Calculated properties

[PBEsol] Cs2Pb2BrCl5 (#139): calculated min. direct gap = 1.675 eV
[PBEsol] alpha-calcium hydride (remark: without LO-TO splitting): highest Γ-point phonon frequency = 1141 cm⁻¹